Calculated properties

Formula  Symmetry  Functional  Remark  Maximum zone-center phonon frequency (no LO-TO splitting) [1/cm]
Rh4CuAl5  No. 123  PET-OMat-S (machine-learned potential)  without LO-TO splitting  386